[r²SCAN] InGaO3 (No. 161): lowest optical phonon at the zone centre (negative if imaginary) = 139.1 cm⁻¹, mean lattice thermal conductivity at 300 K = 10.75 W/(m K), lattice thermal conductivity across the c axis at 300 K = 10.58 W/(m K), lattice thermal conductivity along the c axis at 300 K = 11.09 W/(m K), mean lattice thermal conductivity at 300 K with a single isotope of each element = 10.78 W/(m K)
[r²SCAN] CoSb2-type iridium pernitride, under uniaxial strain of -1.5% in the [100] direction: lowest optical phonon at the zone centre (negative if imaginary) = 178.3 cm⁻¹